Calculated properties

Formula	Symmetry	Method	Remark	Density of electronic states g(E) within roughly 0.2 eV on either side of the Fermi level [states/eV per atom]
Co2 In2 Pd3	C2/m, monoclinic	GGA-PBEsol	doubtful: the average over energy may be far from the value at the Fermi level itself, and can even change the other way	0.875